First-principles data

With r²SCAN+rVV10, we obtain for bis(cyclopentadienyl)dimethylhafnium adsorbed on a full inhibitor layer of butanethiol (bound by BuSH + OH* → C4H9S* + H2O; 3.3 per nm²) on amorphous HfO2 surface with an OH density of 6.7 nm⁻² (supercell area of 1.19 nm²) (remark: not checked against measurements; one patch of a glass that a learned potential made) a molecular adsorption energy (negative if bound) of -0.72 eV.
Calculations on bis(acetylacetonato)dicarbonylruthenium adsorbed on a full inhibitor layer of aniline (bound by aniline → C6H6N* + ½ H2; 1.9 per nm²) on Ru (0001), bare (supercell area of 1.57 nm²) with rev-vdW-DF2//r²SCAN+rVV10 (remark: not checked against measurements) yield a molecular adsorption energy (negative if bound) of -1.95 eV.
Calculations on butanethiol adsorbed on clean TiN(100) (supercell area of 1.16 nm²) with RPBE//r²SCAN+rVV10 (remark: not checked against measurements) yield a molecular adsorption energy (negative if bound) of 0.18 eV.
Calculations on tricarbonyl(cycloheptatriene)molybdenum adsorbed on a full inhibitor layer of acetylacetone (enol) (bound by Hacac → C5H7O2* + ½ H2; 2.7 per nm²), less one molecule per cell, on W (110), bare (supercell area of 1.48 nm²) with optB88-vdW//r²SCAN+rVV10 (remark: not checked against measurements) yield a molecular adsorption energy (negative if bound) of -3.34 eV.
Calculations on MoCl5 adsorbed on a full inhibitor layer of pyridine (bound by pyridine → C5H4N* + ½ H2; 4.7 per nm²), less one molecule per cell, on Cu (111), bare (supercell area of 1.48 nm²) with r²SCAN+rVV10 (remark: not checked against measurements) yield a molecular adsorption energy (negative if bound) of -3.61 eV.
With optB88-vdW//r²SCAN+rVV10, we obtain for MoCl5 adsorbed on a full inhibitor layer of (dimethylamino)trimethylsilane (bound by SiMe3(NMe2) + H* → SiC3H9* + C2H7N; 3.0 per nm²) on hydroxylated monoclinic ZrO2(-111) with 4.5 bridging OH nm⁻² (supercell area of 1.33 nm²) (remark: not checked against measurements) a molecular adsorption energy (negative if bound) of -0.55 eV.
With rev-vdW-DF2//r²SCAN+rVV10, we obtain for tetrakis(dimethylamido)hafnium adsorbed on a full inhibitor layer of 1,2,4-triazole (bound by triazole + NH2* → C2H2N3* + NH3; 3.4 per nm²) on amorphous Si3N4 with 4.3 NH2 and 4.3 NH per nm² (1.16 nm² cell) (remark: not checked against measurements; one patch of a glass that a learned potential made; the slab has a lower form) a molecular adsorption energy (negative if bound) of -1.01 eV.
With HSE06-D3(BJ)//r²SCAN+rVV10, we obtain for (cyclopentadienyl)trimethoxohafnium adsorbed on amorphous WO3 with 4.1 OH per nm² (a model of tungsten's native oxide) (1.46 nm² cell) (remark: not checked against measurements; a structure isn't fully relaxed; one patch of a glass that a learned potential made; the adsorbed molecule has a nearly broken bond) a molecular adsorption energy (negative if bound) of -1.66 eV.
With HSE06-D3(BJ)//r²SCAN+rVV10, we obtain for SiHCl3 adsorbed on Si(100)-(2×1), with one H on each dimer atom (1.18 nm² cell) (remark: not checked against measurements) a molecular adsorption energy (negative if bound) of -0.46 eV.
With HSE06-D3(BJ)//r²SCAN+rVV10, we obtain for tricarbonyl(1,3-cyclohexadiene)ruthenium adsorbed on a full inhibitor layer of butylphosphonic acid (bound by BuPO3H2 + OH* → PC4H10O3* + H2O; 0.7 per nm²) on methylated amorphous SiO2 with 2.8 Si-CH3/nm² and 1.4 OH/nm² (model of SiOCH) (supercell area of 1.45 nm²) (remark: not checked against measurements; one patch of a glass that a learned potential made; the slab may have a lower form) a molecular adsorption energy (negative if bound) of -0.75 eV.
Calculations on bis(diethylamino)silane adsorbed on a full inhibitor layer of butanethiol (bound by BuSH → C4H9S* + ½ H2; 5.9 per nm²) on Mo (110), bare (supercell area of 1.54 nm²) with r²SCAN+rVV10 (remark: not checked against measurements) yield a molecular adsorption energy (negative if bound) of -0.52 eV.
Calculations on trimethylaluminium adsorbed on a full inhibitor layer of bis(dimethylamino)dimethylsilane (bound by SiMe2(NMe2)2 + H* → SiC4H12N* + C2H7N; 1.8 per nm²) on amorphous Al2O3 surface with an OH density of 7.2 nm⁻² (supercell area of 1.11 nm²) with optB88-vdW//r²SCAN+rVV10 (remark: not checked against measurements; one patch of a glass that a learned potential made; the slab has a lower form) yield a molecular adsorption energy (negative if bound) of -1.70 eV.